At the N12-SX level, the (11-20) facet of Al3As3InSb [No. 156] (8.3 Å film) shows an electron affinity of 3.37 eV. According to PBE0, Ge_C in AgCNO [No. 11] (12.5% Ge) (remark: doubtful: the cells may differ in a second way, such as a distortion that only some of them made, so their differences needn't come from the stated change) has a calculated widest gap near the Fermi level of 3.954 eV and a calculated gap between filled and empty levels of 3.954 eV. According to HSE, Cd2N2Sr [No. 164] has a calculated band gap of 0.46 eV. At the HSE level, the (010) facet of ordered Mg0.5Zn0.5Te [No. 33] (8.9 Å film) shows an ionization potential of 6.17 eV.